First-principles data

With PBEsol ΔSCF on r2SCAN+rVV10 geometries, we obtain for a Cl atom (in AlCl2; bonded to Al; accepting an H bond from O; one of 2 alike) of the adsorbed product of the step O-H* + AlCl3 → O-AlCl2* + HCl on hydroxylated α-Al₂O₃(0001) surface with 15.3 bridging OH groups per nm² (coverage 0.73 per nm²) (remark: its lab check passed, but had no case like this; the product may have lower forms) a Cl 2p3/2 BE (vs. E_vac of the adsorbate-free surface, one-point calibration to experiment) of 202.46 eV.